Simulation summary

formula & space group & case & method & remark & result & lab value \\
\hline
Fr4OCl2 & I4/mmm & F substituting for O, 1 in 5 & r2SCAN+D3(BJ) & doubtful: the moment doesn't fit the electron count, so bands are partly filled on this k-mesh & total spin moment per cell 0.749 Bohr magnetons; highest spin magnetic moment among all atomic sites 0.007 Bohr magnetons & - \\
Fe2Ir5Ni2 & - & (001) slab, ≈11-Å-thick layer with the outermost Fe substituted by Cu, indices in the ordered crystal's lattice basis & HSE06 & doubtful & work function φ 4.87 eV & - \\
Pt8In & I4/mmm, no. 139 & - & GGA-PBEsol & - & bulk elastic modulus 260 GPa & - \\
ordered ZnSe0.5Te0.5 & I-42d, no. 122 & - & r2SCAN+rVV10 & - & CBM effective mass 0.12 m_0 & - \\
MgRu2Al3 & P4/mmm & Ca substituting for Mg, 1 in 9 & r²SCAN & - & a 3.074 Å; c-axis length 9.486 Å; average nearest-neighbor distance at the 14-coordinate dopant site 3.056 Å; volume change per atom 1.444 % & - \\
ordered GaSb0.875P0.125 & P3m1, no. 156 & - & vdW-DF2 & - & V/N 32.2 A^3/atom & - \\
Ti3Mo2Co & P4/mmm, no. 123 & - & MACE-MPA-0 (machine-learned potential) & without LO-TO splitting & top zone-centre optical mode 265 cm^-1 & - \\
ZrW2MoN2 & P4mm & - & v2-sregTM & - & electronic DOS in a window of about ±0.4 eV centered on the Fermi energy 0.600 states/eV per atom & - \\
SrAg4In8 & C2/m, no. 12 & neutral In on the Ag site (In_{Ag}), supercell size: 26 atoms & HSE06 & - & electronic DOS in a window of about ±0.4 eV centered on the Fermi energy 0.298 states/eV per atom & - \\
chromium & Im-3m, no. 229 & substitutional Lu dopant (Lu_{Cr}), 1/32 substitution & r²SCAN & - & electronic DOS in a window of about ±0.4 eV centered on the Fermi energy 0.641 states/eV per atom & - \\
rhombohedral barium titanate & R3m, no. 160 & substitutional Gd impurity at the Ti site (Gd_{Ti}), 1/7 substitution & GGA-PBEsol & - & a 5.720 Å; c-axis length 7.027 Å; average nearest-neighbor distance at the 6-coordinate dopant site 2.217 Å; volume change per atom 4.585 % & - \\
BaMg2AgGa & I4mm, no. 107 & neutral Ga on the Ag site (Ga_{Ag}), supercell size: 25 atoms & GGA-PBEsol & - & electronic DOS in a window of about ±0.4 eV centered on the Fermi energy 0.662 states/eV per atom & - \\
TiAg2Cu3Al4 & Cm, no. 8 & (010) facet, 6.2 Å slab & WC & - & work function φ 4.11 eV & - \\
CsNa2H3 & Immm, no. 71 & - & HSE06 & - & calculated band-gap energy 3.86 eV & - \\
LuTeH & P-6m2, no. 187 & - & PET-OMAD-S (machine-learned potential) & - & V/N 17.9 A^3/atom & - \\
HgSnS & P3m1, no. 156 & - & HSE12 & - & CBM effective mass 0.23 m_0 & - \\
ordered SrPd2In1.5Ga0.5 & P-4m2, no. 115 & substitutional Y impurity at the Sr site (Y_{Sr}), 1/8 substitution & r²SCAN & - & a 4.746 Å; c-axis length 9.999 Å; average nearest-neighbor distance at the 18-coordinate dopant site 3.516 Å; volume change per atom -0.883 % & - \\
CsCrTe2 & C2/m, no. 12 & - & B3LYP & - & calculated band-gap energy 1.31 eV & - \\
Cr6Rh5Pt & Immm, no. 71 & - & GGA-PBEsol & doubtful: the cells may be in different spin or electronic states, so their differences needn't come from the stated change & net magnetic moment μ 0.00 μ_B/atom & - \\
IrZn2Ge & P63/mmc, no. 194 & (0001) facet, 8.2 Å slab & r2SCAN+rVV10 & - & work function φ 3.97 eV & - \\
FeAg3C6N6 & P-31m & P substituting for C, 1 in 12 & vdW-DF2 & - & electronic DOS in a window of about ±0.4 eV centered on the Fermi energy 0.295 states/eV per atom; spin polarization ratio near the Fermi energy -34.58 %; total spin moment per cell 0.998 Bohr magnetons; highest spin magnetic moment among all atomic sites 0.717 Bohr magnetons & - \\
MoCr4Ir & F-43m & - & HLE17 & - & electronic DOS in a window of about ±0.4 eV centered on the Fermi energy 1.179 states/eV per atom & - \\
Sc4AsSb3 & Cmmm & neutral Sc vacancy (next to 2 As and 4 Sb), 32-atom cell & HSE06 & - & electronic DOS in a window of about ±0.4 eV centered on the Fermi energy 0.214 states/eV per atom & - \\
Ru4RhAl5 & - & (110) slab, parent-cubic {310} orientation, thickness of about 9 Å, with replacement of the outermost aluminum by indium & vdW-DF3-opt1 & - & electronic DOS in a window of about ±0.2 eV centered on the Fermi energy 0.856 states/eV per atom & - \\
magnesium orthosilicate & Cmc21, no. 36 & - & HSE06 & - & calculated largest eigenvalue gap in the neighborhood of the Fermi level 6.793 eV; calculated occupied-unoccupied gap 6.793 eV & Mg2SiO4 (forsterite, Pnma): band gap 8.7 eV (300 K, normal-incidence specular reflectance) \\
MoRu3Si2 & P4/mmm, no. 123 & - & r²SCAN & - & a 2.872 Å; c-axis length 9.498 Å; crystallographic density D_x 9.654 g/cm³; average nearest-neighbor distance 2.520 Å; shortest interatomic distance 2.461 Å & - \\
Zr3Se4Te2 & C2/m & sheet, 1 layer & rVV10 & - & enthalpy of formation -1.04 eV atom⁻¹ & - \\
NbTi2Sn2S10 & C2/m, no. 12 & 2D sheet, 2 monolayers & r2SCAN+SOC & doubtful: the cells may differ in a second way, such as a distortion that only some of them made, so their differences needn't come from the stated change & work function φ 5.92 eV & - \\
Bi3Sb2Te2 & C2/m, no. 12 & (110) facet, 8.5 Å slab & r²SCAN & - & calculated band-gap energy 0.00 eV & - \\
In3N2P & Cmc21, no. 36 & substitutional Mg impurity at the In site (Mg_{In}) (site 3 of 3), 1/12 substitution & OFR2 & doubtful: it includes the strain energy of another functional's geometry & substitution energy E_sub -0.57 eV & - \\
Ba2AuP & Fm-3m, no. 225 & (110) facet, 13.8 Å slab & HSE06 & - & EA 2.26 eV & - \\
NbRu6Al5 & Immm, no. 71 & - & GGA-PBEsol & - & enthalpy of formation -0.64 eV atom⁻¹ & - \\